Calculated properties

When a substitutional Ga atom neighboring an interstitial Cr atom in Si (charge 0, spin 5/2, about C3v symmetry, nucleus: Si with 4 Si at 2.36 Å, 4.53 Å from the atom with the most spin, mean of 3 alike) is calculated with PBEsol on HSE06 geometries, the Voronoi spin population of the atom is 0.011 electrons.
We ran PBE0-D3(BJ)//ωB97X-D3(BJ) on the gas-phase dissociative electron attachment e⁻ + Ni(OH)(dmamp) → Ni(OH)⁻ + dmamp (dmamp: 1-dimethylamino-2-methyl-2-propoxo) (remark: not checked against measurements; a ground state's spin is unsure) and found that its thermodynamic energy threshold E_thr at 0 K is 3.23 eV.